Calculated properties

Calculations on the recoil ejection of Ni from the surface of bare Ni(111) (kick along the outward normal to the Ni atom, which has 9 Ni-Ni bonds to the surface and is outermost, 0.62 nm² cell at 0 K, one trajectory after a recoil of 6.479 eV) with r²SCAN molecular dynamics yield a rise of the Ni (at 119.49 fs) of 3.51 Å and a rise of the Ni (at 159.71 fs) of 4.05 Å.